- CdAs$_{2}$ (I4$_{1}$22): HSE theoretical largest gap near E$_{F}$ 0.929 eV, theoretical electronic gap between occupied and empty levels 0.929 eV; vs expt.: band gap 1.0 eV (tetragonal)
- MgZn3Si2O8 (Imm2): HSE theoretical largest gap near E$_{F}$ 4.296 eV, theoretical electronic gap between occupied and empty levels 4.296 eV
- AlGa$_{6}$PAs$_{6}$ (R3m), neutral Al self-interstitial, 42-atom cell: HSE theoretical largest gap near E$_{F}$ 0.754 eV, theoretical electronic gap between occupied and empty levels 0.000 eV
- MgCd2Zn3Te6 (Pmm2), Se substituting for Te (site 3 of 6), 1 in 12: HSE theoretical largest gap near E$_{F}$ 1.938 eV, theoretical electronic gap between occupied and empty levels 1.938 eV
- TiLiRb$_{2}$Cl$_{6}$ (P$\bar{3}$m1): LC-ωPBE (remark: doubtful) theoretical largest gap near E$_{F}$ 8.575 eV
- ordered Mg$_{0.4}$Cd$_{0.6}$S$_{0.2}$Te$_{0.8}$ (Cm), Be substitutional on Mg, 1 in 6: HSE theoretical largest gap near E$_{F}$ 1.765 eV, theoretical electronic gap between occupied and empty levels 1.765 eV
- CdZn5SeTe5 (P3m1), neutral Se-on-Te antisite (site 3 of 5), 36-atom cell: DD-r²SCANH theoretical largest gap near E$_{F}$ 2.139 eV, theoretical electronic gap between occupied and empty levels 2.139 eV
- ordered Sn$_{0.5}$Ge$_{0.5}$Se (P3m1), neutral Se vacancy (site 3 of 6), 36-atom cell: PBE0 theoretical largest gap near E$_{F}$ 1.035 eV, theoretical electronic gap between occupied and empty levels 1.035 eV
- InSc$_{6}$YN$_{8}$ (R3m): r²SCAN+D3(BJ)-ATM theoretical largest gap near E$_{F}$ 0.609 eV, theoretical electronic gap between occupied and empty levels 0.609 eV
- PbMnTeO$_{6}$ (P312): DSH (remark: not the ground state) theoretical largest gap near E$_{F}$ 2.474 eV, theoretical electronic gap between occupied and empty levels 2.474 eV, max. atomic spin moment m$_{s}$ 3.020 μB
- ZnBa$_{2}$O$_{3}$ (C2/c): AM05 theoretical largest gap near E$_{F}$ 2.932 eV, theoretical electronic gap between occupied and empty levels 2.932 eV
- chalcopyrite CuInS2 (I-42d), As substituting for In, 1 in 8: HSE theoretical largest gap near E$_{F}$ 1.146 eV, theoretical electronic gap between occupied and empty levels 1.146 eV; vs expt.: undoped CuInS2 (I-42d): band gap 1.53 eV (bulk)